## Ca2Pt7GaSi3 [I-4m2, No. 119]
r²SCAN results
elastic shear modulus: 54.4 GPa
tensile modulus: 146 GPa
Poisson's ratio ν: 0.34
theoretical density: 11.9 g/cm^3
hydrostatic bulk modulus: 155 GPa
Ranganathan–Ostoja-Starzewski anisotropy index: 0.10

## ordered Hf1.5Ti0.5Cu [P4mm, No. 99]
r²SCAN results
elastic shear modulus: 59.0 GPa
tensile modulus: 153 GPa
Poisson's ratio ν: 0.30
theoretical density: 11.1 g/cm^3
hydrostatic bulk modulus: 127 GPa
Ranganathan–Ostoja-Starzewski anisotropy index: 0.27

## Zr3MnIr2 [P4/mmm]
r²SCAN results
elastic shear modulus: 42.0 GPa
tensile modulus: 115 GPa
Poisson's ratio ν: 0.37
theoretical density: 10.9 g/cm^3
hydrostatic bulk modulus: 145 GPa
Ranganathan–Ostoja-Starzewski anisotropy index: 1.4

## Pd7Pt3 [C2/m, No. 12]
r²SCAN results
elastic shear modulus: 58.8 GPa
tensile modulus: 161 GPa
Poisson's ratio ν: 0.37
theoretical density: 14.7 g/cm^3
hydrostatic bulk modulus: 205 GPa
Ranganathan–Ostoja-Starzewski anisotropy index: 1.2

## Ca2Pd4ZnSi3 [P-4m2, No. 115]
r²SCAN results
elastic shear modulus: 28.5 GPa
tensile modulus: 78.8 GPa
Poisson's ratio ν: 0.38
theoretical density: 6.14 g/cm^3
hydrostatic bulk modulus: 111 GPa
Ranganathan–Ostoja-Starzewski anisotropy index: 0.97

## CaB9N [R-3m, No. 166]
r²SCAN results
elastic shear modulus: 177 GPa
tensile modulus: 415 GPa
Poisson's ratio ν: 0.17
theoretical density: 2.77 g/cm^3
hydrostatic bulk modulus: 211 GPa
Ranganathan–Ostoja-Starzewski anisotropy index: 0.32

## UPS [P4/nmm, No. 129]
r²SCAN results
elastic shear modulus: 59.3 GPa
tensile modulus: 147 GPa
Poisson's ratio ν: 0.24
theoretical density: 8.33 g/cm^3
hydrostatic bulk modulus: 92.7 GPa
Ranganathan–Ostoja-Starzewski anisotropy index: 0.12

## Nb4SiTe4 [Pbam, No. 55]
r2SCAN+rVV10 results
elastic shear modulus: 19.6 GPa
tensile modulus: 48.4 GPa
Poisson's ratio ν: 0.23
theoretical density: 6.39 g/cm^3
hydrostatic bulk modulus: 21.9 GPa
Ranganathan–Ostoja-Starzewski anisotropy index: 4.5

## C4H7CdIN2OS2 [P21/c, No. 14]
r2SCAN+rVV10 results
elastic shear modulus: 6.7 GPa
tensile modulus: 17.4 GPa
Poisson's ratio ν: 0.30
theoretical density: 2.69 g/cm^3
hydrostatic bulk modulus: 14.1 GPa
Ranganathan–Ostoja-Starzewski anisotropy index: 0.18

## Mg5ZrAu4 [P4/mmm, No. 123]
r²SCAN results
elastic shear modulus: 37.1 GPa
tensile modulus: 97.2 GPa
Poisson's ratio ν: 0.31
theoretical density: 8.97 g/cm^3
hydrostatic bulk modulus: 85.2 GPa
Ranganathan–Ostoja-Starzewski anisotropy index: 1.5

## Sr2GeS8O28 [P21/c, No. 14]
r²SCAN results
elastic shear modulus: 15.5 GPa
tensile modulus: 38.2 GPa
Poisson's ratio ν: 0.23
theoretical density: 2.82 g/cm^3
hydrostatic bulk modulus: 23.4 GPa
Ranganathan–Ostoja-Starzewski anisotropy index: 0.16

## IrSb2 [Pnnm]
r²SCAN results
elastic shear modulus: 60.1 GPa
tensile modulus: 156 GPa
Poisson's ratio ν: 0.29
theoretical density: 10.6 g/cm^3
hydrostatic bulk modulus: 122 GPa
Ranganathan–Ostoja-Starzewski anisotropy index: 2.7
experiment: IrSb2 (P21/c): density 10.98 g/cm³ (300 K)

## LaScCu2 [P4/mmm, No. 123]
r²SCAN results
elastic shear modulus: 28.0 GPa
tensile modulus: 74.4 GPa
Poisson's ratio ν: 0.33
theoretical density: 6.41 g/cm^3
hydrostatic bulk modulus: 70.9 GPa
Ranganathan–Ostoja-Starzewski anisotropy index: 0.43

## RhPdGe2 [Pmc21, No. 26]
r²SCAN results
elastic shear modulus: 60.2 GPa
tensile modulus: 160 GPa
Poisson's ratio ν: 0.33
theoretical density: 9.44 g/cm^3
hydrostatic bulk modulus: 151 GPa
Ranganathan–Ostoja-Starzewski anisotropy index: 2.1

## HfRuRhGa [F-43m, No. 216]
r²SCAN results
elastic shear modulus: 108 GPa
tensile modulus: 277 GPa
Poisson's ratio ν: 0.29
theoretical density: 12.4 g/cm^3
hydrostatic bulk modulus: 216 GPa
Ranganathan–Ostoja-Starzewski anisotropy index: 0.00

## PdTe5 [P2/m, No. 10]
r2SCAN+rVV10 results
elastic shear modulus: 20.6 GPa
tensile modulus: 53.1 GPa
Poisson's ratio ν: 0.29
theoretical density: 7.19 g/cm^3
hydrostatic bulk modulus: 38.3 GPa
Ranganathan–Ostoja-Starzewski anisotropy index: 1.6